initially bare anatase TiO₂(101) surface at an adsorbed HF coverage of 7.8 nm⁻², 1.16 nm² slab cell | r2SCAN+rVV10 (remark: a rebuilt layer, which a real surface needn't reach) | change in vacuum level on surface modification, aligned to the potential in the slab interior: 0.40 eV
CH₃CC* dissociation to CH₂CC* + H* at the (321) surface of molybdenum | rev-vdW-DF2 (remark: not checked against measurements) | ΔrE for separately adsorbed species: -0.21 eV
alpha-gallium nitride, Li-on-Ga substitution (LiGa), net magnetization 1 μB (q = -1), 0 μB (q = -2) | HSE06 (remark: such values missed their lab check) | relaxation energy in charge state -1, from the equilibrium geometry of charge state -2: 0.56 eV | dimensionless Huang–Rhys coupling constant S for the defect relaxing in charge state -1 from its charge -2 geometry: 13 | effective harmonic phonon energy of the q = -1 potential energy curve in the -1/-2 configuration coordinate diagram: 36 meV | relaxation energy in charge state -2, from the equilibrium geometry of charge state -1: 0.80 eV | dimensionless Huang–Rhys coupling constant S for the defect relaxing in charge state -2 from its charge -1 geometry: 16 | effective harmonic phonon energy of the q = -2 potential energy curve in the -1/-2 configuration coordinate diagram: 45 meV
hydroxylated α-Al₂O₃(0001) surface with 15.3 bridging OH groups per nm², N atom (in C10H24MoN3; bonded to 2 C and Mo; accepting an H bond from O) of the adsorbed product of the step O-H* + Mo(NtBu)2(NMe2)2 → O-Mo(NtBu)2(NMe2)* + HNMe2, θ = 0.73 nm⁻² | HSE06 ΔSCF on r2SCAN+rVV10 geometries (remark: its lab check passed, but had no case like this; the product may have lower forms) | N 1s core ionization energy (relative to the vacuum level of the surface with no adsorbate, calibrated using one experimental peak): 402.86 eV
the reaction cyclo[C(CHCH)CH(O)CHCHCHCH]* + O* → cyclo[C(CHC)CH(O)CHCHCHCH]* + OH* on Ru(10-11) | rev-vdW-DF2 (remark: not checked against measurements) | ΔrE for separately adsorbed species: 0.17 eV
the bcc W(110) / C54 TiSi2(001) junction, listed from the bottom up, matched at 11:4 surface cells, strained by up to 1.7%, each crystal's close-packed rows turned from the last one's by 12°, with a the shortest axis and c the longest | LAK + Landauer transport (remark: the same calculation in r2SCAN missed its lab check on sharp joins of pure metals; an idealized interface) | specific resistance: 2.08 fΩ m² | mean reflection coefficient for electrons arriving from the bottom W layer: 61.6 % | R̄ for electrons incident from the upper TiSi₂: 49.6 % | Landauer conductance per unit cross-sectional area: 0.2678 ×10¹⁵ S/m²
a-InGaZnO (In:Ga:Zn = 1:1:4), Zn atom (bonded to 4 O and 1 H; to 5 O without the defect; 2.21 Å from the defect) at an O vacancy holding two H (charge 0; as two H on metals; the missing O was bonded to 2 Ga and 1 Zn; nearest metals Zn at 1.9 Å, Ga at 1.9 Å, Ga at 2.1 Å, Ga at 3.0 Å and Ga at 3.1 Å) | r²SCAN (remark: such values missed their lab check; a learned potential made the glass; includes a lasting rearrangement of the glass) | ⁶⁷Zn quadrupolar coupling constant C_Q: 19.6 MHz | electric field gradient asymmetry parameter: 0.58
H-occupied O vacancy in amorphous Ga-Zn oxide with Ga:Zn = 1:5 | r²SCAN (remark: a learned potential made the glass; not checked against measurements) | σ(Em,min) over sites, metal-bound H → OH, q = +1: 0.24 eV | standard deviation of the minimum single-jump activation energy across sites (H hopping among metals, charge +1): 0.59 eV
gas-phase dissociative ionization e⁻ + AlEt2Cl → AlEtCl⁺ + C2H5 + 2 e⁻ | CCSD(T)//ωB97X-D3(BJ) (remark: not checked against measurements) | minimum energy thermochemically required for the reaction at 0 K: 10.15 eV
free pair of neutral lithium and selenium atoms, lowest state identified, atoms colliding head-on, vs. initial relative kinetic energy | scalar-relativistic Hartree-Fock (remark: not checked against measurements) | internuclear separation at closest approach for E = 1000 eV: 0.2795 Å | internuclear separation at closest approach for E = 3000 eV: 0.1656 Å
diamond cubic silicon, B–Mn complex (B_Si–Mnᵢ), charge +1, spin 5/2, about C3v symmetry, nucleus: B with 4 Si at 2.09 to 2.18 Å and 1 Mn at 2.21 Å, part of the defect, 2.21 Å from the atom with the most spin | HSE06 (remark: in a test radical the isotropic part was over 25% off the all-electron value) | ¹¹B Fermi contact term A_iso: -5.92 MHz | axial part b of the boron-11 hyperfine tensor (where A∥ = a + 2b): 0.88 MHz
the aqueous cleavage of the Ge-Sn bond of GeH2(OH)-SnH3 (a cluster model of GeSn) by HF2⁻, 3 further explicit waters, etchant at 1 mol/L, direct path with no adduct | LC-ωPBE-D3(BJ)/SMD//B3LYP-D4 (remark: this method missed its lab check; no saddle was found, so a constrained structure stands in for it) | free energy of TS1 (forming Ge-F, breaking Ge-Sn) relative to isolated reactants at 25 °C: 121.2 kJ/mol